When a t-ZrO2 (112) slab in vacuum (P42/nmc, 8 cation layers) (clean surfaces, biaxial strain ε = +3%, indices of the 3.6 × 3.6 × 5.2 Å bulk cell) is calculated with LDA on r2SCAN+rVV10 geometries (remark: not checked against measurements; it may have no barrier to the lower form; only metastable), the specific surface energy (mean of both faces, relative to the equally strained crystal) is 1.66 J/m^2, the formation energy from unstrained monoclinic (P21/c) bulk is 643.3 meV per cation and the magnitude of the vacuum-level offset between the two faces is 0.01 eV. When gaseous GeHMe2Cl⁻ (doublet, anion of: chlorodimethylgermane) is calculated with ωB97X-D3(BJ) (remark: the ion is at best metastable), the Hirshfeld spin population ρ_spin of each coordinated methyl group is 0.06 and the Hirshfeld spin population on the Cl atom is 0.17. We ran HSE06 on r2SCAN+rVV10 geometries on polar orthorhombic (Pca21) HfO2 with Nd on 12.5% of the cation sites and compensating vacancies on 3.12% of the O sites (stress-free, one quasi-random Hf28Nd4O62 cell) (remark: not checked against measurements; the polar phase is strongly distorted; 4f levels left out) and found that its calculated Eg (counting any defect levels) is 5.60 eV. When the removal of one surface atom as PtO2(g) on O-covered Pt(111) at a coverage of 5.0 O atoms/nm², starting from the clean surface (0.80 nm² slab cell) is calculated with rev-vdW-DF2//r2SCAN+rVV10 (remark: not checked against measurements; an upper bound), the ΔE_removal at the most favorable site found, with any ligands drawn from the surface is 4.12 eV. We ran r2SCAN on one F atom replacing one O atom in amorphous In-Ga oxide (In:Ga atomic ratio 2:1) (charge: +1, species: fluoride, F neighbors: Ga 1.88 Å, In 2.47 Å) (remark: a learned potential made the glass) and found that its largest harmonic vibrational wavenumber with only the defect atoms free to move is 419 cm-1 and its QTAIM charge of that F atom is -0.80 e. When the gas-phase reaction of Rh(CH2CHCH2)(CO)2 with SiH2Cl2 giving the oxidative-addition product RhH(CH2CHCH2)(SiHCl2)(CO)2 is calculated with PBE0-D3(BJ)//ωB97X-D3(BJ) (remark: the same calculation in ωB97M-V missed its lab check on transition metals' reaction enthalpies; a species has a lower, rearranged form), the ΔHr(T = 298 K) is -40.1 kJ/mol. When RuCl2(CO)* → RuCl(CO)* + Cl* on Ru/Si-terminated RuSi(110) with the CsCl structure is calculated with harmonic transition-state theory on RPBE//rev-vdW-DF2 (remark: the saddle has no imaginary mode on a rigid slab), the 200 °C forward rate constant, log10(k/s⁻¹) is 10.2, the 300 °C forward rate constant, log10(k/s⁻¹) is 10.7, the 400 °C forward rate constant, log10(k/s⁻¹) is 11.1 and the 300 °C reverse rate constant per site at unit coverages, log10(k/s⁻¹) is 10.8. When Ga_Si in alpha-quartz silicon dioxide (No. 154) (spin magnetic moments of 1 and 0 μB in charge states 0 and -1, respectively) is calculated with DD-r2SCAN, the acceptor ionization energy (0/-1) is 3.17 eV and the Ec − ε(0/-1) is 7.41 eV. We ran RPBE//rev-vdW-DF2 on the reaction CH3CH(CH3)C(CH3)CH3* → CH3C(CH3)C(CH3)CH3* + H* on Ru(0001) (remark: not checked against measurements) and found that its reaction energy with each species adsorbed separately is -0.29 eV. When the reaction Si-O + HCl → Si-Cl + H-O of one molecule with one Si-O bond in Si32P4O74 model of phosphosilicate glass with one phosphorus atom per eight silicon atoms (one representative site, d(Si–O) = 1.62 Å, ∠Si–O–Si = 141°, attacked Si bound to 4 O, leaving O to 2 Si) is calculated with rev-vdW-DF2 on r2SCAN+rVV10 geometries (remark: not checked against measurements; the glass is a bond-switching model), the E(pre-reaction complex) − E(empty glass) − E(free molecule) is 0.23 eV. When an O atom (bonded to 2 In, 1 Ga and 1 Zn; 3.96 Å from the defect) at interstitial H (charge -1; as a hydroxyl; nearest metals Zn at 2.5 Å, In at 2.7 Å, In at 2.7 Å, Zn at 3.1 Å and In at 3.3 Å) in a-InGaZnO4 (low density, 5.24 g/cc) is calculated with r2SCAN (remark: not checked against measurements; a learned potential made the glass; it may ionize in a larger cell; metals trap two of the electrons, and in HSE06 such forms are almost never as stable as charge +1; includes a lasting rearrangement of the glass; without the cell's charged background, about 0.2 eV higher per unit of positive charge; with the core hole its sign may differ), the initial-state contribution to the O 1s binding energy shift from the average over O atoms in the defect-free film is -0.07 eV and the initial-state contribution to the O 1s binding energy shift, referenced to the same atom with no defect present is 0.26 eV. When C_O in hafnium zirconate (No. 7) (polar orthorhombic phase, Hf and Zr in alternate (001) planes, charge -2, on the O site with 2 Hf at 2.12 to 2.24 Å and 2 Zr at 2.15 to 2.26 Å, atom: Zr with 1 C at 2.10 Å and 6 O at 2.11 to 2.32 Å, 2.1 Å from the defect) is calculated with r2SCAN, the QTAIM atomic charge of Zr in the ground state is 2.46 e and the shift in the QTAIM atomic charge of Zr from its value in the defect-free crystal is -0.21 e. When the aqueous cleavage of the Si-O bond of Si(C3H7)(OH)2-OSiH3 (a cluster model of a low-k film or a silane's monolayer) by OH⁻ (associative pathway, 3 additional explicit waters, etchant concentration 1 mol/L) is calculated with B3LYP-D4/C-PCM (remark: this method missed its lab check), the free energy rise between the two structures that determine the ωB97M-V barrier (25 °C) is 76.4 kJ/mol. When the gas-phase dissociative ionization e⁻ + ScCp → Sc⁺ + Cp + 2 e⁻ is calculated with PBE0-D3(BJ)//ωB97X-D3(BJ) (remark: not checked against measurements), the minimum energy thermochemically required for the reaction at 0 K is 10.11 eV. We ran HISS on a near-interface V_O at the 4H-SiC(0001)/Al2O3 interface (2.9 Å into amorphous Al2O3 from interface 1 (Si face, (0001), of 4H-SiC), site bonded to 3 Al) (remark: one site in one model; a metastable level in HSE06; the same calculation in HSE06 missed its lab check) and found that its thermodynamic charge-state transition energy (+1/0) measured from the valence band top of 4H-SiC is 1.34 eV. When the gas-phase dissociation IrCp(CO)2⁻ → Ir(CO)2 + Cp⁻ is calculated with ωB97M-V//ωB97X-D3(BJ) (remark: not checked against measurements), the dissociation energy at 0 K is 2.31 eV. We ran transition-state theory on HSE06-D3(BJ)//r2SCAN+rVV10 on the reaction GeCl4 → GeCl3* + Cl* (opening one of the surface's Si-Si bonds) on dimerized Si(100)-(2×1) surface saturated with one Cl atom per dimer atom (lateral cell area 1.18 nm², under 10 Pa of gas) (remark: r2SCAN+rVV10 missed its lab check on sticking probabilities; a higher saddle may lie on the way; its electronic state is in doubt; the saddle covers only part of the step) and found that its Arrhenius activation energy at 250 °C, relative to the adsorbed state is 2.23 eV, its base-10 logarithm of the unimolecular rate constant from the adsorbed state in s⁻¹ at 250 °C is -9.3, its log10 of the reverse rate constant in s⁻¹ at 250 °C is 5.8 and its lg(rf / s⁻¹) per site, reverse reaction excluded, T = 250 °C is -18.4. We ran DD-RSH-CAM on K_Ga in monoclinic gallia (4i lattice site, nearest-neighbour shell of 6 O atoms, mean separation 2.00 Å) (remark: a lower state may be missing) and found that its luminescence band width at 300 K for capture of an electron by the defect with charge -1 is 0.74 eV. We ran transition-state theory on HSE06-D3(BJ)//r2SCAN+rVV10 on the reaction Be (adatom) + In (top layer) → Be (top layer) + In (adatom) (an adatom's exchange into the top layer) on bare InN(10-10) (in-plane supercell area 1.61 nm²) (remark: not checked against measurements; a carrier lies partly on the slab's underside; its electronic state is in doubt) and found that its lg(k/s⁻¹) at 400 °C is 8.2, its lg(k/s⁻¹) at 550 °C is 9.0 and its lg(k/s⁻¹) at 700 °C is 9.6. We ran HSE06 on r2SCAN geometries on a Ga atom (with a share of the trapped electrons; neighbours O at 1.89, 1.91 and 1.95 Å; nearest metal In at 2.64 Å; 1.43 Å from the defect) at an O vacancy (charge 0; the missing O was bonded to 1 In and 2 Ga; nearest metals Ga at 1.4 Å, In at 1.7 Å, Ga at 2.9 Å, Zn at 3.3 Å and Ga at 3.4 Å) in amorphous mixed oxide of indium, gallium and zinc in the atomic proportions 1:2:1 (remark: such values missed their lab check; a learned potential made the glass) and found that its ⁷¹Ga C_Q is -17.1 MHz and its asymmetry ηQ of the quadrupole coupling tensor is 0.35. We ran r2SCAN+rVV10 on the reaction Si-N + H2O → Si-OH + H-N of one molecule with one Si-N bond in amorphous Hf2Si2O5N2 (at one 1.69 Å bond picked for a low transition state, with the attacked Si bonded to 3 O and 1 N, and the leaving N to 1 Si and 3 Hf at angles of 95°, 97° and 138° to the bond, at the transition state) (remark: a learned potential made the glass; other bonds change too; the attacked bond doesn't fully break) and found that its Bader effective charge of the Si being attacked is 3.18 e, its AIM charge on the departing nitrogen atom is -1.94 e, its Bader charge of the molecule-derived O is -1.29 e and its AIM charge on the hydrogen atom being transferred is 0.57 e. When an O atom (bonded to 1 In, 1 Ga and 2 Zn at 1.90 to 2.23 Å) in amorphous mixed oxide of indium, gallium and zinc in the atomic proportions 3:1:2 (sample 7, generated by quenching, no defect introduced) is calculated with r2SCAN with semicore states (remark: such values missed their lab check; a learned potential made the glass), the C_Q (e²qQ/h) of ¹⁷O is 1.82 MHz. When the reaction cyclo[C(CH2CH3)(O)CHCHCHCH]* → (EtCp)* + O* on Ni(111) is calculated with harmonic transition-state theory on optB88-vdW//rev-vdW-DF2 (remark: the same calculation in rev-vdW-DF2 missed its lab check on barriers), the 200 °C forward rate constant, log10(k/s⁻¹) is 10.1, the 300 °C forward rate constant, log10(k/s⁻¹) is 10.7, the 400 °C forward rate constant, log10(k/s⁻¹) is 11.1 and the 300 °C reverse rate constant per site at unit coverages, log10(k/s⁻¹) is 1.2. We ran ωB97M-V/C-PCM//B3LYP-D4 on the oxidation of the Ge–Si bond in the SiGe cluster model GeH2(SiH3)-SiH3 by H2O2 in aqueous solution (multistep oxidation in 1 M etchant with 3 extra explicit solvent waters) (remark: this method missed its lab check) and found that its Gibbs energy change ΔG for forming the prereaction complex from the separated reactants at 25 °C is 38.5 kJ/mol, its ΔG(INT) vs. separated reactants (bond intact, 25 °C) is 114.1 kJ/mol, its Gibbs energy of the second transition state relative to the separated reactants (Ge-O forms, Ge-Si breaks, O-O breaks and 2 H transfers, 25 °C) is 138.9 kJ/mol and its ΔG of the product complex vs. separated reactants (25 °C) is -391.3 kJ/mol.